Q: What does BEEF-vdW on rev-vdW-DF2 geometries give for an ordered monolayer of the phosphonic acid C4H11O3P (R-PO(OH)2 → RPO3* + H2, R = butyl) on pristine Au(111) (remark: not checked against measurements; without the herringbone reconstruction; a small difference, which magnifies errors)?
A: The reaction energy ΔEr per molecule inserted into the monolayer (from 3.43 to 3.92 molecules/nm², negative if downhill) is 1.1 eV and the reaction energy ΔEr per molecule inserted into the monolayer (from 3.92 to 4.58 molecules/nm², negative if downhill) is 2.0 eV.

Q: What does BEEF-vdW on rev-vdW-DF2 geometries give for an ordered monolayer of the thiol C4H10S (R-SH → RS* + ½ H2, R = butyl) on pristine Al(111) (remark: not checked against measurements; a thicker slab binds a little more weakly; a small difference, which magnifies errors)?
A: The reaction energy ΔEr per molecule inserted into the monolayer (from 3.63 to 4.15 molecules/nm², negative if downhill) is -0.9 eV and the reaction energy ΔEr per molecule inserted into the monolayer (from 4.15 to 4.84 molecules/nm², negative if downhill) is -0.7 eV.

Q: What does optB88-vdW on rev-vdW-DF2 geometries give for an ordered monolayer of the phosphonic acid C11H25O3P (R-PO(OH)2 → RPO3H* + ½ H2, R = undecyl) on bare Mo(110) (remark: not checked against measurements; a small difference, which magnifies errors)?
A: The reaction energy ΔEr per molecule inserted into the monolayer (from 3.58 to 4.09 molecules/nm², negative if downhill) is -4.5 eV.

Q: What does r²SCAN+rVV10 on rev-vdW-DF2 geometries give for an ordered monolayer of the phosphonic acid C7H9O3P (R-PO(OH)2 → RPO3H* + H*, R = benzyl, H* on a surface anion) on adsorbate-free monoclinic ZrO2(-111) surface (remark: not checked against measurements; a small difference, which magnifies errors; at one density or more, a proton has passed between the heads, so the equation gives their average form; at one density or more, protons moved, so the layer isn't quite the equation's product)?
A: The reaction energy ΔEr per molecule inserted into the monolayer (from 2.25 to 4.51 molecules/nm², negative if downhill) is -1.9 eV.

Task: estimate the BEEF-vdW on rev-vdW-DF2 geometries result for an ordered monolayer of the alcohol C10H5F17O (R-OH → RO* + H*, R = 1H,1H,2H,2H-perfluorodecyl, H* on a surface anion) on bare β-Ga2O3(010) (remark: not checked against measurements; the uncoated surface has a lower, rebuilt form; a small difference, which magnifies errors; at one density or more, includes a rearrangement of the surface).
Answer: reaction energy ΔEr per molecule inserted into the monolayer (from 1.46 to 2.91 molecules/nm², negative if downhill) -2.0 eV

Task: estimate the rev-vdW-DF2 result for an ordered monolayer of the thiol C8H18S (R-SH → RS* + ½ H2, R = octyl) on pristine Ni(111) (remark: not checked against measurements; a small difference, which magnifies errors).
Answer: reaction energy ΔEr per molecule inserted into the monolayer (from 3.85 to 4.81 molecules/nm², negative if downhill) -2.1 eV and reaction energy ΔEr per molecule inserted into the monolayer (from 4.81 to 5.50 molecules/nm², negative if downhill) -2.5 eV

Q: What does optB88-vdW on rev-vdW-DF2 geometries give for an ordered monolayer of the alcohol C4H10O (R-OH → RO* + H*, R = butyl, H* on a surface anion) on clean rutile TiO2(110) (remark: not checked against measurements; sensitive to the slab's thickness; a small difference, which magnifies errors; at one density or more, not every molecule is bonded to the surface; at one density or more, protons moved, so the layer isn't quite the equation's product)?
A: The reaction energy ΔEr per molecule inserted into the monolayer (from 3.49 to 5.23 molecules/nm², negative if downhill) is -0.6 eV.

Task: estimate the BEEF-vdW on rev-vdW-DF2 geometries result for an ordered monolayer of the phosphonic acid C6H7O3P (R-PO(OH)2 → RPO3H* + H*, R = phenyl, H* on a surface anion) on clean rutile SnO2(110) (remark: not checked against measurements; sensitive to the slab's thickness; a small difference, which magnifies errors; at one density or more, a proton has passed between the heads, so the equation gives their average form; at one density or more, protons moved, so the layer isn't quite the equation's product).
Answer: reaction energy ΔEr per molecule inserted into the monolayer (from 2.33 to 3.11 molecules/nm², negative if downhill) -1.9 eV

Q: What does optB88-vdW on rev-vdW-DF2 geometries give for an ordered monolayer of the phosphonic acid C12H27O3P (R-PO(OH)2 → RPO3H* + H*, R = dodecyl, H* on a surface anion) on bare RuO2(110) (remark: not checked against measurements; r2SCAN+rVV10's magnetism here may be an artefact; a small difference, which magnifies errors; at one density or more, a proton has passed between the heads, so the equation gives their average form; at one density or more, without spin, though the layer may be magnetic)?
A: The reaction energy ΔEr per molecule inserted into the monolayer (from 2.55 to 3.40 molecules/nm², negative if downhill) is -3.2 eV.

Q: What does optB88-vdW on rev-vdW-DF2 geometries give for an ordered monolayer of the phosphonic acid C11H23O3P (R-PO(OH)2 → RPO3H* + ½ H2, R = undec-10-enyl) on pristine Ta(110) (remark: not checked against measurements; a small difference, which magnifies errors)?
A: The reaction energy ΔEr per molecule inserted into the monolayer (from 3.72 to 4.35 molecules/nm², negative if downhill) is -4.3 eV and the reaction energy ΔEr per molecule inserted into the monolayer (from 4.35 to 5.21 molecules/nm², negative if downhill) is -3.0 eV.

Task: estimate the rev-vdW-DF2 result for an ordered monolayer of the amine C12H27N (R-NH2 → RNH2*, R = dodecyl) on bare tetragonal SrTiO3(001), SrO-ended (remark: not checked against measurements; a small difference, which magnifies errors).
Answer: reaction energy ΔEr per molecule inserted into the monolayer (from 3.30 to 4.95 molecules/nm², negative if downhill) -1.7 eV

Task: estimate the rev-vdW-DF2 result for an ordered monolayer of the sulfonic acid C4H10O3S (R-SO3H → RSO3* + ½ H2, R = butyl) on unmodified TiN (100) surface (remark: not checked against measurements; a small difference, which magnifies errors).
Answer: reaction energy ΔEr per molecule inserted into the monolayer (from 3.20 to 3.74 molecules/nm², negative if downhill) -2.1 eV and reaction energy ΔEr per molecule inserted into the monolayer (from 3.74 to 4.48 molecules/nm², negative if downhill) -2.9 eV